DFT results

r2SCAN+rVV10, Reuss's bound at 300 K predicts that rock-salt SnAs (Fm-3m) has a bulk modulus in the Reuss approximation at T = 300 K from the r2SCAN meta-GGA of 70 GPa.